[HSE] Ca6SiGeO2 in Imm2: mean Ge–neighbor distance (12 nearest neighbors) = 3.334 angstrom